Computed values

* carbon (C) (Fd-3m), Ge at a substitutional site (Ge(C)), zero net charge: r2SCAN Ge–C distance to the 4 nearest C neighbors 1.78 angstrom, Ge–C bond-stretching force constant (4 nearest C neighbours) 30.4 eV/Å²